Computed values

With r2SCAN, we obtain for Cd8Zn2S2Te5Se3 (space group C2) a volume of 30 Å³ per atom.